Calculated properties

Task: estimate the vdW-DF-cx result for Cd1 S1 Se2 Zn2 (#156) (at a pressure of 1 GPa).
Answer: theoretical minimum vertical band gap 1.135 eV

Q: What does GGA-PBE give for S2 Sb1 Sc1 Te1 (#44)?
A: The lowest Γ-point phonon frequency excluding acoustic modes (imaginary reported as negative) is -68.30 cm-1.

Task: estimate the HSE06@PBE result for Ge1 N2 O1 Si1 (#4) (uniaxial [010] strain of +1%).
Answer: theoretical electronic band gap 5.17 eV

Q: What does GGA-PBEsol give for Ni1 Pt5 Si3 (#38) (biaxially strained by -3% in the (001) plane, cell otherwise fixed)?
A: The mean nearest-neighbor separation is 2.363 Å, the shortest Si–X distance (X in the first shell) is 2.298 Å and the longest Si–neighbour distance in the first coordination sphere is 2.614 Å.